Computed values

cyclo[CH(SiI3)CHCHCHCH](a) → Cp(a) + SiI3(a) step on a TaSi2(10-12) slab with Si termination
functional: optB88-vdW//rev-vdW-DF2
remark: the same calculation in rev-vdW-DF2 missed its lab check
ETS − EIS, with the adsorbed reactant as initial state: 0.88 eV
transition-state energy relative to the gas-phase reactant: -0.61 eV

V_O+NH near the interface of amorphous SiO2 on amorphous InGaZnO4, at a depth of 0.8 Å in amorphous InGaZnO4 from interface 1
functional: DFT (r2SCAN)
remark: one site in one model; this method missed its lab check
relaxed N-H bond length, charge +2: 1.029 Å
ωe of the N-H stretch, charge state +2: 3281 cm^-1
anharmonic ν(N-H), q = +2: 3092 cm^-1
harmonic N-D stretch wavenumber at charge state +2: 2397 cm^-1
anharmonic N-D LVM wavenumber, q = +2: 2297 cm^-1

second intermediate in the aqueous cleavage of the Si-N bond of Si(NH2)2F-NHSiH3 (a cluster model of silicon nitride) by HO2⁻ (keeping its O-O bond), 3 further explicit waters, etchant at 1 mol/L, associative path; at this point: adduct
functional: ωB97M-V/SMD//B3LYP-D4
Wiberg bond index (WBI) for the Si-N bond to the departing group: 0.40
partial charge on the central Si from IAO population analysis: 1.79 e
q_IAO(leaving N): -0.98 e
Si-O Wiberg bond order (new bond): 0.68

elementary step MoF6* + SiI3* → MoF5* + SiFI3* on Si-terminated tetragonal MoSi2(112)
functional: harmonic transition-state theory on r2SCAN+rVV10//rev-vdW-DF2
remark: the same calculation in rev-vdW-DF2 missed its lab check on barriers; an adsorbate has partly split; only an estimate, as no saddle converged; further bonds break past the saddle
log10(k_rev/s⁻¹) at 300 °C, per site at unit coverages: -8.6

gaseous Mo(CO)2⁺, sextet, cation of: dicarbonylmolybdenum
functional: r2SCAN-D4//ωB97X-D3(BJ)
ΔE_elec (quartet − sextet): 0.00 eV

free-standing (011) slab of polar orthorhombic (Pca21) HfO2 with 8 cation layers, polar along c, each face carrying 4 H2O per 37 Å² surface cell
functional: r2SCAN+rVV10
remark: not checked against measurements
effective coordination number (ECoN) of cation layer 7 from the positive polar face: 6.7
effective coordination number (ECoN) of cation layer 8 from the positive polar face: 6.6

Ru(CH2CHCHCH2)(PhEt) adsorbed on Ru(0001) precovered with 10.1 H per nm², 1.59 nm² cell, PhEt: ethylbenzene
functional: rev-vdW-DF2
remark: the search may have missed a lower arrangement of the layer
shortest bond between an Ru atom of the adsorbate and an Ru atom of the surface: 2.57 Å
d(C_ads–Ru_surf), shortest: 2.17 Å
longest Ru-C bond length in the adsorbate: 2.44 Å
largest C-C bond length inside the adsorbate: 1.54 Å
d_Ru–H of the adsorbed species: 1.82 Å
d_C–H of the adsorbed species: 1.18 Å

aqueous-phase ligand substitution [Ag(H2O)5]⁺ + Cl⁻ → [AgCl(H2O)2] + 3 H2O
functional: ωB97M-V/SMD//B3LYP-D4 with no outer waters
remark: this method missed its lab check; the method's mean absolute error on like measurements is 8.1 log units; a structure keeps a stray imaginary mode
log10 of the association constant at 25 °C: 12.7
standard free energy of reaction (ΔG°_r, 25 °C): -72.3 kJ/mol

β-Si3N4(0001) bearing 6.0 NH2 groups and 6.0 NH groups per nm², reaction Mo(CO)6 → Mo(CO)5* + CO (neutral ligand's displacement), 1.50 nm² supercell
functional: transition-state theory on HSE06-D3(BJ)//r2SCAN+rVV10
remark: not checked against measurements
log10 of the number of barrier crossings per second per free site from the gas at 1 Torr, 100 °C: -11.7
log10 of the number of barrier crossings per second per free site from the gas at 1 Torr, 200 °C: -9.0
log10 of the number of barrier crossings per second per free site from the gas at 1 Torr, 300 °C: -7.2
log10 of the number of barrier crossings per second per free site from the gas at 1 Torr, 400 °C: -5.9
log10 of the surface reaction rate constant in s⁻¹, starting from the adsorbed state, at 100 °C: -5.8
log10 of the surface reaction rate constant in s⁻¹, starting from the adsorbed state, at 200 °C: -1.9

tetragonal (P42/nmc) Hf0.5Zr0.5O2 with Gd on 6.25% of the cation sites, Ga on 6.25% of the cation sites and compensating vacancies on 3.12% of the O sites, stress-free, one quasi-random Hf14Zr14Gd2Ga2O62 cell
functional: hybrid DFT (HSE06)
remark: not checked against measurements
shortest axis of the pseudocubic unit cell: 5.084 Å
middle pseudocubic lattice parameter: 5.124 Å
longest pseudocubic lattice parameter: 5.125 Å

amorphous Al2O3 with 7.2×10¹⁴ OH/cm², MoCl5 adsorbed on a full inhibitor layer of butyltrihydroxysilane (bound by Si(nBu)(OH)3 + OH* → SiC4H11O3* + H2O; 3.6 per nm²), less one molecule per cell,, surface cell area 1.11 nm²
functional: optB88-vdW//r2SCAN+rVV10
remark: not checked against measurements; includes a rearrangement of the surface; one patch of a glass that a learned potential made; the reference layer relaxed to a lower form; the slab has a lower form
molecular adsorption energy, E(surface + molecule) − E(surface) − E(molecule): -1.41 eV

amorphous In-Ga-Zn-O (In:Ga:Zn = 1:3:2), Ga atom (bonded to 4 O; 3.02 Å from the defect) at an O vacancy (charge +2; the missing O was bonded to 1 In, 1 Ga and 2 Zn; nearest metals In at 2.4 Å, Zn at 2.5 Å, Zn at 2.8 Å, Ga at 3.0 Å and Ga at 3.3 Å)
functional: DFT (r2SCAN)
remark: such values missed their lab check; a learned potential made the glass
⁷¹Ga quadrupolar coupling constant C_Q: 22.5 MHz
quadrupolar asymmetry: 0.58